Crystal, Case, Functional, Result
monoclinic (P21/c) Hf0.5Zr0.5O2 with Nb on 12.5% of the cation sites and compensating vacancies on 3.12% of the cation sites, "stress-free, one quasi-random Zr14Hf13Nb4O64 cell", r²SCAN+rVV10, beta angle of the monoclinic unit cell 99.3 °; crystal volume per cation-sublattice site 34.28 Å3
monoclinic (P21/c) Hf0.5Zr0.5O2 with W on 6.25% of the cation sites and compensating vacancies on 3.12% of the cation sites, "stress-free, one quasi-random Zr15Hf14W2O64 cell", r²SCAN+rVV10, beta angle of the monoclinic unit cell 99.4 °; crystal volume per cation-sublattice site 34.39 Å3
"cation-anion co-doped m-ZrO2 (P21/c), Sc on 3.12% of cation sites, F on 1.56% of anion sites", "cell and ions relaxed to zero stress, single Zr31ScO63F SQS cell", r²SCAN+rVV10, beta angle of the monoclinic unit cell 99.2 °; crystal volume per cation-sublattice site 35.05 Å3
monoclinic (P21/c) Hf0.25Zr0.75O2 with Ca on 3.12% of the cation sites and compensating vacancies on 1.56% of the O sites, "stress-free, one quasi-random Zr24Hf7CaO63 cell", r²SCAN+rVV10, beta angle of the monoclinic unit cell 99.3 °; crystal volume per cation-sublattice site 35.06 Å3
monoclinic (P21/c) Hf0.5Zr0.5O2 with S on 3.12% of the anion sites, "cell and ions relaxed to zero stress, single Hf16Zr16O62S2 SQS cell", r²SCAN+rVV10, beta angle of the monoclinic unit cell 98.8 °; crystal volume per cation-sublattice site 34.86 Å3
monoclinic Hf0.5Zr0.5O2 (P21/c), "cell and ions relaxed to zero stress, single Hf16Zr16O64 SQS cell", r²SCAN+rVV10, beta angle of the monoclinic unit cell 99.2 °; crystal volume per cation-sublattice site 34.63 Å3
"aluminum and vanadium co-doped ZrO2, monoclinic P21/c polymorph, 9.38% and 9.38% of cation sites respectively", "cell and ions relaxed to zero stress, single Zr26Al3V3O64 SQS cell", r²SCAN+rVV10, beta angle of the monoclinic unit cell 97.8 °; crystal volume per cation-sublattice site 34.29 Å3
"scandium and tantalum co-doped Hf0.5Zr0.5O2, monoclinic P21/c polymorph, 6.25% and 6.25% of cation sites respectively", "cell and ions relaxed to zero stress, single Hf14Zr14Sc2Ta2O64 SQS cell", r²SCAN+rVV10, beta angle of the monoclinic unit cell 99.2 °; crystal volume per cation-sublattice site 34.38 Å3
"P21/c HfO2 with 12.5% of the cations replaced by Tb, charge-balanced by O vacancies at 3.12% site concentration", "cell and ions relaxed to zero stress, single Hf28Tb4O62 SQS cell", r²SCAN+rVV10, beta angle of the monoclinic unit cell 98.9 °; crystal volume per cation-sublattice site 35.06 Å3
"aluminum and tantalum co-doped HfO2, monoclinic P21/c polymorph, 12.5% and 12.5% of cation sites respectively", "cell and ions relaxed to zero stress, single Hf24Al4Ta4O64 SQS cell", r²SCAN+rVV10, beta angle of the monoclinic unit cell 98.4 °; crystal volume per cation-sublattice site 33.26 Å3
monoclinic (P21/c) Hf0.5Zr0.5O2 with Be on 6.25% of the cation sites and compensating vacancies on 3.12% of the O sites, "stress-free, one quasi-random Hf15Zr15Be2O62 cell", r²SCAN+rVV10, beta angle of the monoclinic unit cell 99.6 °; crystal volume per cation-sublattice site 34.65 Å3
monoclinic (P21/c) HfO2 with Si on 6.25% of the cation sites, "clamped to the polar phase's (001) plane at -3% biaxial strain, in its own lowest orientation, one quasi-random Hf30Si2O64 cell", r²SCAN+rVV10, beta angle of the monoclinic unit cell 97.3 °; crystal volume per cation-sublattice site 32.87 Å3; mean biaxial stress (tension positive) -9.8 GPa
monoclinic (P21/c) Hf0.25Zr0.75O2 with uncompensated vacancies on 6.25% of the O sites, "stress-free, one quasi-random Zr24Hf8O60 cell", r²SCAN+rVV10, beta angle of the monoclinic unit cell 98.8 °; crystal volume per cation-sublattice site 34.56 Å3
"scandium and tantalum co-doped ZrO2, monoclinic P21/c polymorph, 12.5% and 12.5% of cation sites respectively", "cell and ions relaxed to zero stress, single Zr24Sc4Ta4O64 SQS cell", r²SCAN+rVV10, beta angle of the monoclinic unit cell 99.1 °; crystal volume per cation-sublattice site 34.39 Å3
monoclinic (P21/c) ZrO2 with Ce on 12.5% of the cation sites, "clamped to the polar phase's (001) plane at +2% biaxial strain, in its own lowest orientation, one quasi-random Zr28Ce4O64 cell", r²SCAN+rVV10, beta angle of the monoclinic unit cell 99.0 °; crystal volume per cation-sublattice site 36.26 Å3; mean biaxial stress (tension positive) 0.5 GPa
monoclinic HfO2 (P21/c), "film constrained in plane to the (011) net of the polar phase, biaxially strained by -1%, in its own energetically favored orientation", r²SCAN+rVV10, beta angle of the monoclinic unit cell 95.5 °; crystal volume per cation-sublattice site 35.30 Å3; mean biaxial stress (tension positive) 8.0 GPa
"P21/c Hf0.5Zr0.5O2 with 18.8% of the cations replaced by Sc, charge-balanced by O vacancies at 4.69% site concentration", "cell and ions relaxed to zero stress, single Hf13Zr13Sc6O61 SQS cell", r²SCAN+rVV10, beta angle of the monoclinic unit cell 99.0 °; crystal volume per cation-sublattice site 34.45 Å3
"P21/c ZrO2 co-doped with 6.25% Al and 6.25% Ga on the cation sublattice, charge-compensated by vacancies on 3.12% of O sites", "cell and ions relaxed to zero stress, single Zr28Al2Ga2O62 SQS cell", r²SCAN+rVV10, beta angle of the monoclinic unit cell 99.1 °; crystal volume per cation-sublattice site 34.47 Å3